First-principles data

Calculations on monoclinic NaTaSiO5 [C2/c] with r2SCAN yield a G-modulus of 63 GPa and a modulus of elasticity of 158 GPa.
With r2SCAN, we obtain for triclinic Rb2B10O14(OH)4·H2O [P-1] a ΔH_f of -2.2 eV per atom.
With r2SCAN, we obtain for orthorhombic YB3C3 [Cmme] a cell volume per atom of 11 Å³/atom.
With r2SCAN, we obtain for monoclinic RbHf6N8 [P2/m] a net spin moment of 0.0 μB/atom.
With r2SCAN, we obtain for Na2Pd9Hg [P4/mmm] a ΔH_f of -0.1 eV per atom.
Calculations on KMg5InO7 [P2/m] with r²SCAN+rVV10 yield a ΔH_f of -2.6 eV per atom.
With r²SCAN+rVV10, we obtain for Rb17BaMg9OF35 [I4mm] a hole self-trapping energy of 1.21 eV and a separation between the STH level and the top of the valence band of 2.42 eV.
Calculations on KNa11BiNb3O16 [Cm] with r2SCAN yield a theoretical density of 4.19 g/cm³, a decomposition energy ΔE_d (compound minus competing phases) of 22 meV/atom and an E_coh of 4.68 eV per atom.